{"formula": "cyclo-C(C)CHCHCHCH adsorbed on Rh(111)", "xc": "RPBE//rev-vdW-DF2", "remark": "the same calculation in rev-vdW-DF2 missed its lab check", "formation energy (against CH4(g) and H2(g)) [eV]": 7.90}
{"formula": "interstitial F in amorphous InGaZnO4 (cooling rate of 3 × 10¹² K/s)", "case": "site of a twofold-coordinated fluoride anion at charge -1, F–Zn distances of 2.06 and 2.08 Å, Fermi energy at the conduction band edge, with respect to ½F2", "xc": "HISS", "remark": "a learned potential made the glass; not checked against measurements; one site in one model", "formation energy (charge -1) [eV]": -3.44}
{"formula": "Ru(11-21) surface vacancy (hcp phase)", "case": "bigger slab supercell, 140 atomic sites, without reconstruction", "xc": "PBEsol", "remark": "not checked against measurements; this ideal face wouldn't be stable in equilibrium", "formation energy (against the bulk) [eV]": 0.13}
{"formula": "atomic O adsorbed on Si-terminated hexagonal MoSi2(10-11)", "xc": "rev-vdW-DF2", "remark": "this method missed its lab check", "formation energy (against H2O(g) and H2(g)) [eV]": -1.01}
{"formula": "Ni(CO) adsorbed on the (010) surface of NiSi with mixed Ni/Si termination (lattice parameters b < a < c)", "xc": "r2SCAN+rVV10//rev-vdW-DF2", "remark": "the same calculation in rev-vdW-DF2 missed its lab check", "formation energy (against Ni(s), CH4(g), H2O(g) and H2(g)) [eV]": 0.75}
{"formula": "surface-bound Mo(c-C(CHCH3)CHCHCHCH) on Mo (110)", "xc": "rev-vdW-DF2", "remark": "this method missed its lab check", "formation energy (against Mo(s), CH4(g) and H2(g)) [eV]": 5.72}
{"formula": "single F-for-O substitution in an amorphous oxide with cation composition In:Ga:Zn = 1:3:6", "case": "EF = EC, relative to ½F2 and ½O2, O site with Zn neighbors at 1.97, 1.97, 1.98 and 2.07 Å in the pristine host", "xc": "r2SCAN", "remark": "a learned potential made the glass; not checked against measurements; one site in one model; in a larger cell the conduction band may take its electrons; the ion has left its site, so it's more like an interstitial near a neutral vacancy", "formation energy (charge -1) [eV]": 0.37}
{"formula": "CH2CNC adsorbed on Ir(111)", "xc": "RPBE//rev-vdW-DF2", "remark": "the same calculation in rev-vdW-DF2 missed its lab check", "formation energy (against CH4(g), NH3(g) and H2(g)) [eV]": 5.58}